| crystal | system | theory | remark | result |
|---|---|---|---|---|
| hydroxylated α-Al2O3(0001) (15.3 bridging OH nm⁻²) | reaction O-H* + O-Al(OiPr)2* → (O)2Al(OiPr)* + iPrOH (later ligand exchange; following O-H* + Al(OiPr)3 → O-Al(OiPr)2* + iPrOH; the grafted Al is bonded to one O and two OH of the surface), simulation box cross-sectional area: 1.37 nm2 | rev-vdW-DF2//r²SCAN+rVV10 | r2SCAN+rVV10 missed its lab check on barriers | activation barrier 0.36 eV; reverse barrier (from the adsorbed products) 0.52 eV; overall barrier (largest rise from any state to a later one, desorption included) 0.84 eV |
| (111) surface of germanium with every outermost atom terminated by a single hydrogen atom | etch step (*Ge)GeHCl2 + HCl(g) → *GeH + GeHCl3(g) (HCl breaking the last Ge-Ge back bond), simulation box with 1.25 nm² in-plane area | HSE06-D3(BJ)//r²SCAN+rVV10 with a ωB97M-V cluster correction | r2SCAN+rVV10 missed its lab check on barriers; a lower path may exist | activation barrier (from the adsorbed state) 2.20 eV; transition-state energy (relative to the separated reactants) 1.95 eV; reverse barrier (from the adsorbed products) 2.09 eV |
| otherwise clean Si(001)-2×1 | reaction CH3* → CH2* + H* (decomposition of an adsorbed fragment; the group's H moves to a surface Si atom that is bonded to its site, and its C atom bonds to a surface Si atom that is bonded to its site) at neighbouring atoms of two dimers in one row (Si-CH3 and Si-H), 2.36 nm² cell | rev-vdW-DF2//r²SCAN+rVV10 | r2SCAN+rVV10 missed its lab check on barriers; a state with two lone dangling bonds may have a lower, spin-polarized form | activation barrier 1.67 eV; reverse barrier 1.41 eV |
| a-SiO2 (4.1 OH/nm²) | reaction O-H* + SiMe2Cl2 → O-SiMe2Cl* + HCl (first ligand exchange), simulation box cross-sectional area: 1.45 nm2 | rev-vdW-DF2//r²SCAN+rVV10 | r2SCAN+rVV10 missed its lab check on barriers; one patch of a glass that a learned potential made | activation barrier (from the adsorbed state) 1.28 eV; transition-state energy (relative to the separated reactants) 0.49 eV; reverse barrier (from the adsorbed products) 1.10 eV; overall barrier (largest rise from any state to a later one, desorption included) 1.28 eV |
| bare AlN(10-10) | reaction H2 → H* + H* (dissociative adsorption), 0.93 nm² cell | HSE06-D3(BJ)//r²SCAN+rVV10 | r2SCAN+rVV10 missed its lab check on barriers | activation barrier (from the adsorbed state) 0.03 eV; transition-state energy (relative to the separated reactants) -0.29 eV; reverse barrier 1.17 eV |
| bare GaAs(111)B-(2×2) | reaction H2O(g) → OH* + H* (dissociative adsorption) at two atoms of one trimer (bare As and bare As), slab model with a 1.66 nm² lateral cell | r²SCAN+rVV10 | this method missed its lab check on barriers | activation barrier (from the adsorbed state) 2.53 eV; transition-state energy (relative to the separated reactants) 2.27 eV; overall barrier (largest rise from any state to a later one) 2.53 eV |
| H-passivated diamond(111), one H on each top C atom | etch step (*C)2CH2 → the surface without it + CH2(g) (CH2 leaving; once the site has reacted with 1 H2), simulation box with 0.88 nm² in-plane area | rev-vdW-DF2//r²SCAN+rVV10 | r2SCAN+rVV10 missed its lab check on barriers; a spin crossing wasn't calculated; the path was followed in a higher electronic state | activation barrier 3.99 eV; reverse barrier (from the adsorbed products) 0.11 eV; overall barrier (largest rise from any state to a later one, desorption included) 4.10 eV |
| β-Si3N4(0001) functionalized with 6.0 NH2 and 6.0 NH per square nanometer | reaction N-H* + N-Al(NH2)2* → (N)2Al(NH2)* + NH3 (condensation; following N-H* + AlMe3 → N-AlMe2* + CH4 and then N-AlMe2* + NH3 → N-AlMe(NH2)* + CH4 and then N-AlMe(NH2)* + NH3 → N-Al(NH2)2* + CH4; the grafted Al is bonded to one N and two NH2 of the surface), simulation box cross-sectional area: 1.50 nm2 | RPBE//r²SCAN+rVV10 | not checked against measurements | activation barrier 0.65 eV; reverse barrier (from the adsorbed products) 0.06 eV |
| unpassivated GaSb(110) surface | etch step *SbH2 + *SbH → *Sb + SbH3(g) (SbH3 forming from SbH2 and a neighbouring SbH; once the site has reacted with 3 HBr), simulation box with 1.58 nm² in-plane area | rev-vdW-DF2//r²SCAN+rVV10 | not checked against measurements; the initial surface may have a lower form; the path doesn't form the gaseous product | activation barrier 1.21 eV |
| clean Ag(111) | etch step CH3F(g) → CH3 (on 2 Ag) + F (on 3 Ag) (CH3F breaking its C-F bond), periodic surface cell, 1.15 nm² in area | rev-vdW-DF2//r²SCAN+rVV10 | not checked against measurements | activation barrier (from the adsorbed state) 1.51 eV; transition-state energy (relative to the separated reactants) 1.35 eV; reverse barrier 0.99 eV; overall barrier (largest rise from any state to a later one) 1.51 eV |
| otherwise bare InN(10-10) | reaction NH3(g) + Cl* → NH2* + HCl(g) (exchange with a surface group; the molecule's H atom bonds to the surface group's Cl atom, and the rest of the molecule stays on the surface) at a surface In atom, H on an adjacent N, 1.61 nm² surface cell | HSE06-D3(BJ)//r²SCAN+rVV10 | not checked against measurements; a higher saddle may lie on the way; the barrier may be largely the molecule's release from another site; the products lie above the transition state; the saddle covers only part of the step; the saddle may be that of another motion | activation barrier (from the adsorbed state) 1.36 eV; transition-state energy (relative to the separated reactants) -0.35 eV; overall barrier (largest rise from any state to a later one, desorption included) 2.86 eV |
| fluorinated monoclinic ZrO2(-111), with 18.0 F per nm² | ligand transfer F* + SnCl4 → Cl* + SnFCl3, which hands Cl to a top Zr atom (originally bonded to 5 F and 3 O), 1.33 nm² cell | ωB97M-V//r²SCAN+rVV10 | r2SCAN+rVV10 missed its lab check on barriers; a higher saddle may lie on the way; the saddle may be that of another motion; the starting site has a lower form; the surface is metastable, as it has a lower form | activation barrier (from the adsorbed state) 0.60 eV; transition-state energy (relative to the separated reactants) 0.01 eV; reverse barrier (from the adsorbed products) 0.06 eV |